Compound & System & Method & Remark & Result \\
\hline
gas-phase reaction Mo(CO)5 + Si(NH2)4 → MoH(NHSi(NH2)3)(CO)5 & second reactant: a molecular model of an amino group; surface modeled: silicon nitride & ωB97X-D3(BJ) & the path may end in a higher isomer of the product & product H-N distance for the bond that was broken 3.71 Å; BO_Mayer(Mo–H) of the new bond in the product 0.67 \\
reactant complex of the gas-phase protolysis Ru(Me-amd)2(CO)2 + (CH3)3CNH2 → Ru((CH3)3CNH)(Me-amd)(CO)2 + HMe-amd & singlet; HMe-amd: N,N'-dimethylacetamidine, Me-amd: N,N'-dimethylacetamidinate & ωB97X-D3(BJ) & - & distance between the H and N atoms that become bonded in the reaction 1.79 Å; H-N Mayer bond order (bond formed by the reaction) 0.10 \\
product complex of the gas-phase protolysis Co(Me-amd)2 + HI → Co(Me-amd)I + HMe-amd & quartet; HMe-amd: N,N'-dimethylacetamidine, Me-amd: N,N'-dimethylacetamidinate & ωB97X-D3(BJ) & - & distance between the H and N atoms that become bonded in the reaction 1.02 Å; H-N Mayer bond order (bond formed by the reaction) 0.91 \\
gas-phase protolysis Ru(Me-amd)2(CO)2 + HI → Ru(Me-amd)I(CO)2 + HMe-amd & HMe-amd: N,N'-dimethylacetamidine, Me-amd: N,N'-dimethylacetamidinate & ωB97X-D3(BJ) & - & newly formed H–N bond distance in product 2 1.00 Å; Mayer's bond order for the new hydrogen-nitrogen bond in the second-listed product 0.97 \\
transition state for gas-phase addition of NH3 to CrO2Cl2 to form Cr(NH2O)(OH)Cl2 & singlet path, step 1 of 2 & ωB97X-D3(BJ) & spin-contaminated & H-N bond length (bond that breaks during the reaction) 1.02 Å; H-N Mayer bond order (bond broken by the reaction) 0.93; distance between the H and O atoms that become bonded in the reaction 2.21 Å; H-O Mayer bond order (bond formed by the reaction) 0.00; distance between the N and O atoms that become bonded in the reaction 3.91 Å; N-O Mayer bond order (bond formed by the reaction) 0.00 \\